Computed values

Calculations on an O atom (neighbours Ga at 1.84 Å (which has 4 O), Ga at 1.89 Å (4 O), Ga at 2.24 Å (5 O); 3.41 Å from the defect) at an O vacancy holding one H (charge +1; as H on metal; the missing O was bonded to 3 Ga; nearest metals Ga at 1.8 Å, Ga at 2.0 Å, Ga at 2.1 Å, Ga at 3.1 Å and Ga at 3.6 Å) in amorphous In-Ga-O with In:Ga = 1:5 with HSE06 ΔSCF on r2SCAN geometries (remark: not checked against measurements; a learned potential made the glass; without the cell's charged background, about 0.2 eV higher per unit of positive charge) yield a core-level O 1s binding-energy shift (relative to its element's mean in the defect-free film) of 0.17 eV.

With HSE06 ΔSCF, we obtain for an O atom (bonded to 2 Al at 1.77 to 1.79 Å and 1 In at 2.18 Å; 2.6 Å from the defect's centre; 2.2 Å into the amorphous Al2O3 from the interface) at an O vacancy (charge +2; 1.2 Å into the amorphous Al2O3 from the interface) in a stack of a-Al<sub>2</sub>O<sub>3</sub>/a-In<sub>3</sub>GaZn<sub>2</sub>O<sub>8</sub> stack (remark: atoms' shifts narrowly missed their lab check; one small model of the interface; includes a wider rearrangement of the stack) a core-level O 1s binding-energy shift (relative to the mean line inside the amorphous Al2O3 without the defect) of -0.16 eV.

Calculations on a defect pair of P at the Si position and a vacant Zr site (P<sub>Si</sub>–Va<sub>Zr</sub>) in zirconium orthosilicate (I4<sub>1</sub>/amd, tetragonal) (charge -3, atom: O with 1 Si at 1.59 Å and 1 Zr at 2.06 Å, 2.2 Å from the defect) with HSE06 ΔSCF on r2SCAN geometries (remark: such values missed their lab check) yield a core-level O 1s binding-energy shift (relative to the perfect crystal) of -2.06 eV.

With LAK ΔSCF on r2SCAN geometries, we obtain for an O atom (bonded to 2 Hf at 2.08 Å and 2 Mo at 2.27 to 2.41 Å; 2.4 Å from the defect's centre; 1.9 Å into the monoclinic HfO2(010) from the electrode's outer plane) at an O vacancy (4.3 Å into the monoclinic HfO2(010) from the electrode's outer plane) in a stack of sandwich of m-phase HfO<sub>2</sub>(010) between molybdenum (110) slabs (oxygen content raised by 5.6 atoms per nm²) (remark: atoms' shifts narrowly missed their lab check; one small model of the interface; a lower structure may be missing) a core-level O 1s binding-energy shift (relative to the same atom without the defect) of -0.02 eV.